Simulation summary

ordered Mg0.5Zn0.5O, film with its surfaces parallel to the (001) planes, about 11 Å thick by DFT-HSE06 → ionization energy 5.50 eV
ZrO2 (P42/nmc), (100) surface, 3.6 Å film by PBE0@PBE → ionization energy 7.66 eV
monoclinic ordered Mo0.5W0.5S2 (C2/m), 2D form, 2 layers by vdW-DF-C09 → ionization energy 5.38 eV
rutile-type manganese(II) fluoride, (001) surface plane, 5.0 Å film by PBEsol+U (remark: not the ground state) → ionization energy 5.46 eV
GeSi2N4 (P21/m), (010) surface, 5.9 Å film by DFT (LDA) → ionization energy 6.56 eV
orthorhombic Zn2MgO3 (Imm2), (010) surface plane, 4.9 Å film by DFT-HSE06 → ionization energy 6.81 eV
SiO2 (I41/amd), (100) surface, 5.3 Å film by DFT-PBEsol → ionization energy 6.84 eV; vs measured: SiO2 (amorphous): ionisation energy 9.4 eV
rhombohedral thallium(I) oxide (R-3m), 2D form, 4 layers by PBE+D4 → ionization energy 4.55 eV
orthorhombic AlB2N2P (Imm2), (100) surface plane, 8.0 Å film by DFT-r2SCAN → ionization energy 4.25 eV
rhombohedral Cd2AsCl (R3m), (11-20) surface plane, 4.4 Å film by PBE+D3(BJ) → ionization energy 5.54 eV
calcium fluoride, film with its surfaces parallel to the (010) planes, about 7 Å thick, with H for the outermost F by DFT-PBE → ionization energy 5.84 eV
monoclinic SnZrS2Se2 (Pm), 2D form, 3 layers by DFT-HSE06 (remark: doubtful) → ionization energy 6.46 eV
zinc-blende gallium phosphide, (110) surface plane, 17.3 Å film by DFT-PBE → ionization energy 5.28 eV; vs measured: ionisation energy 5.98 eV (single crystal, (110) face, 1x1 surface)
monoclinic SnGeSeTe (Cm), (010) surface plane, 10.4 Å film by DFT-PBE → ionization energy 4.51 eV
rhombohedral SbGaSe2Te (R3m), 2D form, 1 layer by PBE+D3(BJ) (remark: doubtful) → ionization energy 4.39 eV
trigonal ZnCdMgO3 (P3m1), (11-20) surface plane, 9.4 Å film by HSE06@PBE → ionization energy 6.41 eV
hexagonal lanthanum oxide, (0001) surface plane, 12.1 Å film by HSE06@PBE → ionization energy 6.59 eV
wurtzite ZnS (P63mc), (10-10) surface, 10.0 Å film by DFT-PBEsol → ionization energy 6.04 eV; vs measured: ZnS (phase not stated): ionisation energy 7.5 eV (photothreshold)
tetragonal Bi2OSe2 (P4/nmm), (100) surface plane, 6.1 Å film by DFT-PBE → ionization energy 4.83 eV
tetragonal ordered Ti0.5Zr0.5O2 (P-421m), (100) surface plane, 4.8 Å film by vdW-DF-cx → ionization energy 7.53 eV
gallium selenide, 2D form by DFT-PBEsol → ionization energy 5.53 eV
diamond cubic silicon, (110) surface plane, 11.5 Å film, hydrogen-capped by revTPSS → ionization energy 4.76 eV
Sn3SeTe2 (P-3m1), (10-10) surface, 7.6 Å film by DFT-PBEsol → ionization energy 4.85 eV
ScIn2AlN4, (010) film, about 8 Å thick (on the ordered crystal's own axes), with P for the outermost N by DFT-PBEsol → ionization energy 5.60 eV
Ge5S7Se3, sheet by HSE03 (remark: doubtful) → ionization energy 6.16 eV
rhombohedral lithium gallium selenide (R3m), (11-20) surface plane, 4.1 Å film by DFT-PBE → ionization energy 6.27 eV
tetragonal CaSrPCl (P4/mmm), (110) surface plane, 9.1 Å film by DFT-r2SCAN → ionization energy 3.50 eV
Ga2TeSe (P3m1), sheet, 4 layers by HSE06@PBE → ionization energy 5.03 eV
rhombohedral BiNaTe2 (R-3m), (11-20) surface plane, 4.5 Å film by HSE06@PBE → ionization energy 5.23 eV
tetragonal Zr2SrBaO6 (I-42m), (100) surface plane, 8.7 Å film by DFT-PBEsol → ionization energy 5.82 eV
rhombohedral In4NPAs2 (R3m), (11-20) surface plane, 6.1 Å film by DFT-PBEsol → ionization energy 5.02 eV
rhombohedral Sn2TiSe6 (R-3), 2D form, 2 layers by DFT-r2SCAN (remark: doubtful: the cells may differ in a second way, such as a distortion that only some of them made, so their differences needn't come from the stated change) → ionization energy 6.23 eV